DFT results

- SrMoF6 (Fm-3m), neutral Sr vacancy, 32-atom cell, from the pure elements: r2SCAN meta-GGA (remark: doubtful) E$_f$ 6.92 eV
- Sc$_6$MnAs$_2$, (10$\bar{1}$0)-oriented slab, about 12 Å thick (on the ordered crystal's own axes), with La for the outermost Sc: HSE06 hybrid DFT (remark: doubtful) WF 2.58 eV